Computed values

CF2 adsorbed on hydroxylated m-HfO2(-111), 2.3 terminal + 2.3 bridging OH nm⁻², intact molecule, surface coverage 0.76 nm^-2; RPA+rSE@PBEsol//r2SCAN+rVV10 (remark: not checked against measurements; at best metastable, as a reacted form is lower in r2SCAN+rVV10; a bond of the surface opens); adsorption energy (negative if bound): -1.36 eV
SiMe4 adsorbed on β-Si3N4(0001) with 6.0 OH and 6.0 NH per nm², intact molecule, surface coverage 0.67 nm^-2; HSE06-D3//r2SCAN+rVV10 (remark: not checked against measurements; the surface is metastable, as it has a lower form); adsorption energy (negative if bound): -0.43 eV
atomic fluorine adsorbed on the Si(100)-(2×1) surface with one NH2 and one H per dimer, all NH2 groups on the same side of the dimer row, coverage of 0.85 × 10¹⁴ cm⁻²; HSE06-D3//r2SCAN+rVV10 (remark: not checked against measurements; a bond of the surface opens); adsorption energy (negative if bound): -3.76 eV; adsorption energy (against half a free F2 molecule): -2.99 eV
GaCl adsorbed on α-cristobalite SiO2(101) with 4.9 single silanols per nm², coverage 0.61 per nm², intact; rev-vdW-DF2//r2SCAN+rVV10 (remark: the same calculation in r2SCAN+rVV10 missed its lab check); adsorption energy (negative if bound): -0.61 eV
atomic Cl adsorbed on fluorinated α-Al2O3(1-102), with 8.2 terminal F and 8.2 bridging F per nm², coverage 0.82 per nm²; RPBE-D3//r2SCAN+rVV10 (remark: not checked against measurements; the surface is metastable, as it has a lower form; a bond of the surface opens); adsorption energy (negative if bound): -0.67 eV; adsorption energy (against half a free Cl2 molecule): 0.62 eV
TiCl4 adsorbed on GaN(0001), Cl-terminated at θ = 3/4 with respect to top Ga, intact molecule, surface coverage 0.95 nm^-2; RPBE-D3//r2SCAN+rVV10 (remark: not checked against measurements; the slab has an unscreened polarization field); adsorption energy (negative if bound): -0.34 eV
Ti(N(CH3)2)4 adsorbed on Si-terminated C54-TiSi2(111) precovered with 8.8 Cl per nm², 1.82 nm² cell; RPBE//rev-vdW-DF2 (remark: the same calculation in rev-vdW-DF2 missed its lab check on clean surfaces; the surface itself rearranges; an adsorbed state may be short-lived; only a state on top of the layer, and a chemisorbed one may have been missed; may include a further rebuilding of the surface); adsorption energy (negative if bound): 0.26 eV
NH3 adsorbed on Mo(110) with an Cl precoverage of 8.9 nm⁻², cell cross-section 1.12 nm^2; rev-vdW-DF2 (remark: this method missed its lab check on clean surfaces; the layer rearranges into a higher form than its reference, and a lower one may exist); adsorption energy (negative if bound): -0.35 eV; change in adsorption energy from the clean surface (positive if weaker): 0.77 eV
CO adsorbed on the clean Rh(111) surface, intact molecule, surface coverage 1.01 nm^-2; RPBE (remark: the same calculation in r2SCAN+rVV10 missed its lab check); adsorption energy (negative if bound): -1.60 eV
SiH3N(C(CH3)(NCH3))(CH3) adsorbed on Sc/Si-terminated ScSi(010) (axes c < a < b); RPBE//rev-vdW-DF2 (remark: the same calculation in rev-vdW-DF2 missed its lab check); adsorption energy (negative if bound): -0.88 eV; formation energy (against CH4(g), NH3(g), SiH4(g) and H2(g)): 4.39 eV
CH3I adsorbed on the Ru (0001) facet; rev-vdW-DF2 (remark: this method missed its lab check); adsorption energy (negative if bound): -1.30 eV; formation energy (against CH4(g), HI(g) and H2(g)): -0.64 eV